rhombohedral Ac1 I6 K1 Na2 [R3], neutral V_{Na} (site 2 of 2), 30-atom supercell by r²SCAN → mean outward NN displacement Δr around the defect -0.008 Å, maximum atomic displacement in the host lattice 0.116 Å
tetragonal Nb1 Si8 W3 [P4/mmm], neutral V_{Si} (site 2 of 4), 48-atom supercell by r²SCAN → mean outward NN displacement Δr around the defect -0.026 Å, maximum atomic displacement in the host lattice 0.148 Å
tetragonal Ir1 Mn1 O4 [I41md], neutral Ir_{Mn}, 24-atom supercell by r²SCAN → mean outward NN displacement Δr around the defect 0.052 Å, maximum atomic displacement in the host lattice 0.066 Å
tetragonal Mg3 Rh4 Ti1 [P4/mmm], neutral V_{Mg} (site 1 of 3), 32-atom supercell by r²SCAN → mean outward NN displacement Δr around the defect -0.038 Å, maximum atomic displacement in the host lattice 0.040 Å
rhombohedral Cs1 Lu1 Te2 [R-3m], neutral V_{Cs}, 28-atom supercell by r²SCAN → mean outward NN displacement Δr around the defect -0.009 Å, maximum atomic displacement in the host lattice 0.150 Å
Hf3Nb4C2N5 [Cm], neutral Hf vacancy (site 2 of 3), 42-atom cell by r²SCAN → mean outward NN displacement Δr around the defect 0.087 Å, maximum atomic displacement in the host lattice 0.197 Å
rhombohedral Re3 S4 Sn1 Te4 [R3m], neutral Sn_{Te} (next to 2 Re and 1 Sn), 24-atom supercell by r²SCAN → mean outward NN displacement Δr around the defect 0.018 Å, maximum atomic displacement in the host lattice 0.221 Å
cubic Ag1 Ir1 Sc2 [Fm-3m], neutral Ag_{Sc}, 32-atom supercell by r²SCAN → mean outward NN displacement Δr around the defect 0.058 Å, maximum atomic displacement in the host lattice 0.099 Å